Computed values

- RhPdZnGa (space group P4mm, no. 99), neutral antisite Rh on the Pd sublattice (RhPd), 32 atoms per supercell: HISS density of states within about 0.4 eV of the Fermi energy 0.203 states/eV per atom
- Mo2SSe2Te, sheet: LDA (remark: doubtful) ionisation energy 5.2 eV
- K$_{2}$AlF$_{6}$ (space group P$\bar{3}$m1, no. 164), (10$\bar{1}$0) facet, film thickness 9.7 Å: SG4 work function φ 7.1 eV
- Ga$_{3}$Al$_{3}$NAs$_{5}$ (space group Pm, no. 6), neutral antisite N on the Ga sublattice (NGa) (site 1 of 3), relative to the pure elements, supercell of 24 atoms: HSE06 (remark: doubtful: it includes the strain energy of another functional's geometry) formation enthalpy 4.7 eV
- Cs$_{3}$H$_{2}$F (space group Immm, no. 71), (001) facet, film thickness 19.6 Å: HISS+SOC ionisation energy 3.9 eV
- LiLaAg2P2 (space group P-3m1): r2SCAN (remark: doubtful: it includes the strain energy of another functional's geometry) formation energy from the elements -0.8 eV per atom
- ordered Ba$_{0.5}$Sr$_{0.5}$Mg$_{2}$ (space group F$\bar{4}$3m, no. 216), neutral Sr interstitial (Sr$_\text{i}$), 24 atoms per supercell: r2SCAN density of states within about 0.4 eV of the Fermi energy 0.725 states/eV per atom
- Sc$_{3}$AsS$_{2}$ (space group P$\bar{3}$m1, no. 164), (10$\bar{1}$0) facet, film thickness 12.9 Å: PBEsol density of states within about 0.2 eV of the Fermi energy 0.487 states/eV per atom
- HfIrRhSn (space group I$\bar{4}$m2, no. 119): r2SCAN+SOC (remark: doubtful: the average over energy may be far from the value at the Fermi level itself, and can even change the other way) density of states within about 0.4 eV of the Fermi energy 0.347 states/eV per atom
- Ga5Al2PAs6 (space group I-4m2), neutral P-on-As antisite (site 2 of 3), 28-atom cell, from the pure elements: PBEsol formation enthalpy -0.1 eV
- Pd$_{4}$BiP (space group Cm, no. 8): HSE06 calculated E$_{gap}$ 0.0 eV
- Mg$_{3}$Y$_{4}$Ir (space group P4/mmm, no. 123): HSE06 density of states within about 0.4 eV of the Fermi energy 0.614 states/eV per atom
- InGaP2 (space group P3m1), (11-20) surface, 4.0 Å film: r2SCAN mean nearest-neighbor separation 2.338 Å, slab thickness between the outermost nuclei 2.600 Å, minimum interatomic distance 2.286 Å
- NaNdSe2 (space group R-3m): MS1 (remark: doubtful: it includes the strain energy of another functional's geometry) formation energy from the elements -1.8 eV per atom
- Ca$_{2}$LaIn$_{9}$ (space group P4/mmm, no. 123), Ca-site Sc (ScCa), 1/4 substitution: PBEsol ΔE$_{sub}$ 0.0 eV
- Zr$_{4}$ZnInC$_{2}$ (space group P$\bar{6}$m2, no. 187), Zn-site Ga (GaZn), 1/4 substitution: PBEsol density of states within about 0.4 eV of the Fermi energy 0.536 states/eV per atom
- Na$_{2}$TlAs (space group P2$_{1}$/m, no. 11), (010) facet, film thickness 4.5 Å: LDA electron affinity χ 1.9 eV
- Co$_{4}$Pt$_{3}$Pd (space group P4/mmm, no. 123), Pt-site Fe (FePt) (site 2 of 2), 8.33% Fe doping: r2SCAN a-axis length 2.668 Å, length of lattice vector c 14.85 Å, average distance from the impurity site to the 12 nearest atoms 2.588 Å, relative change in mean atomic volume -0.693 %
- HfTi5Ga6 (space group Immm), (001) surface, 11.9 Å film: HSE06 density of states within about 0.2 eV of the Fermi energy 0.590 states/eV per atom
- LaFe$_{2}$Si (space group R3m, no. 160), (11$\bar{2}$0) facet, film thickness 5.9 Å: HSE06 calculated E$_{gap}$ 0.0 eV
- CaRuGa$_{2}$ (space group R$\bar{3}$m, no. 166), Ru-site Co (CoRu), 1/8 substitution: HSE06 density of states within about 0.4 eV of the Fermi energy 0.386 states/eV per atom
- Pt$_{3}$S$_{2}$Se$_{2}$Te$_{2}$ (space group Cm, no. 8), neutral S interstitial (S$_\text{i}$), 36 atoms per supercell: rVV10 (remark: doubtful: it relaxed to a cell whose proportions differ from the given one's by over 8%) density of states within about 0.4 eV of the Fermi energy 0.313 states/eV per atom
- Rb$_{2}$TlP (space group Amm2, no. 38): r2SCAN Hill-averaged shear modulus G$_{H}$ 7.17 GPa, Young's modulus (Voigt–Reuss–Hill average) 18.84 GPa, isotropic Poisson ratio (VRH) 0.314, longitudinal sound speed in the polycrystalline material 2.445 km s⁻¹, transverse wave speed c$_{T}$ in a polycrystalline solid 1.272 km s⁻¹, Debye temperature from elastic wave velocities 126.0 K
- InGeS$_{3}$ (space group C2/m, no. 12): MS-PBEl m$_{e}$* 0.32 mₑ